First-principles data

formula  space group  system  functional  result
DyFe5B2 (dysprosium iron boride)  Immm, no. 71  -  r2SCAN meta-GGA  density 8.21 g/cm³; energy above competing phases 24 meV/atom; states at Fermi level 0.37 per eV per atom
monoclinic Hf$_{2}$Zr$_{3}$N$_{4}$  C2/m  -  r2SCAN meta-GGA  magnetic moment 0.00 μB/atom
Fe5Pd7  C2/m  -  GGA-PBEsol  mean linear thermal expansion at 300 K in the full quasi-harmonic approximation by PBEsol 11.2 10⁻⁶/K; share of the positive part of the expansion at 300 K that modes with a negative Grüneisen parameter cancel, by PBEsol 0.00 %
cubic La$_{3}$YO$_{6}$  Ia-3  -  r2SCAN meta-GGA  lattice thermal conductivity in its best direction at 300 K by the Boltzmann equation in r2SCAN 6.42 W/(m K)
monoclinic Pb$_{3}$GeO$_{5}$  P2$_{1}$  -  GGA-PBEsol  shear modulus 24 GPa; Young's modulus 56 GPa
orthorhombic Cu$_{2}$SiS$_{3}$  Cmc2$_{1}$  temperature: 600, carriers: holes, doping: 19  phonons at Γ and the response to a field (r²SCAN+rVV10)  static permittivity, as AMSET was given it 9.5; polar phonon's effective energy 51 meV
orthorhombic La$_{2}$ZrO$_{5}$  Pnma  -  r²SCAN with the gap of HSE06, with independent particles  highest principal refractive index at 532 nm 2.06
hexagonal Nb$_{2}$SnB  P6$_{3}$/mmc  -  Ziman's formula (on r²SCAN's electron-phonon coupling, with PBEsol's spin-orbit correction)  rise of the phonon-limited resistivity with temperature at 300 K in r2SCAN, with any correction for spin-orbit coupling 0.392 % per K